We ran MACE-MPA-0 (machine-learned potential) on a Mg$_{Zn}$ center in In$_{7}$Zn [Fm-3m, no. 225] (1/4 substitution) and found that its energy of substitution is -0.5 eV.